When the LiLa2Rh2 (201) surface (space group #127) is calculated with r2SCAN meta-GGA, the work function is 3.02 eV.

We ran PET-MAD (on structures that it relaxed, not DFT) on the (01-12) surface of PtAu (space group R-3m) and found that its barrier to splitting gaseous H2O by a learned potential, which relaxed the structures is 0.69 eV and its barrier to splitting adsorbed H2O by a learned potential, which relaxed the structures is 1.08 eV.

When GaRhO3 (space group #148) (ion: Cu, by: interstitial) is calculated with the learned potential PET-MAD (on structures that it relaxed and DFT didn't), the migration barrier for interstitial Cu, by a learned potential is 1.98 eV and the migration barrier for interstitial Cu in all three directions, by a learned potential is 1.98 eV.

When the (11-1) surface of WSi2O7 (space group P2) is calculated with r²SCAN+rVV10 (remark: may be polar), the surface energy is 1.28 J/m2.

When strained hBN (ε = (−0.5%, −0.5%)) containing the substitutional defects C_B at (0,1) and C_N at (-1,-1) is calculated with our DFT code (HSE06), the zero-phonon line is 2.724 eV, the Huang-Rhys factor S is 3.05, the radiative lifetime is 10.0 ns, the Stark dipole is 10.4 D and the triplet above the ground state is 1.96 eV.

When a substitutional K impurity at the Ba site in Ba3Se2F2 (space group #166) is calculated with r²SCAN+rVV10, the room-temperature width of the emission band is 0.35 eV and the defect's Huang-Rhys factor is 21.2.

When ZnTe incorporating 6% MgTe and 10^18.7 lithium atoms per cm³, grown at 925 °C with anion share 1 under a hydrogen pressure of 10^−2.5 bar and subsequently heat-treated at 900 °C is calculated with VASP (PBEsol with hybrid band edges), the log10 of the holes per cm³ is 18.17.

We ran GGA-PBE on BaRh2B2 (space group #139) and found that its calculated band gap is 0.00 eV.

We ran r2SCAN meta-GGA on Sc2BC2 (space group #139) and found that its density is 3.50 g/cm³, its energy above competing phases is -25 meV/atom, its cohesive energy is 6.60 eV/atom and its states at Fermi level is 0.35 per eV per atom.

We ran r2SCAN meta-GGA on Pt2ZrAl (space group #194) and found that its volume is 17.2 Å³/atom.

We ran r2SCAN meta-GGA on EuNi2Ga3 (space group #63) and found that its density is 8.06 g/cm³, its energy above competing phases is -46 meV/atom, its cohesive energy is 3.89 eV/atom and its states at Fermi level is 0.59 per eV per atom.

We ran r²SCAN+rVV10 on GdOBr (gadolinium oxybromide) (space group #59) and found that its exfoliation energy is 12.4 meV/Å².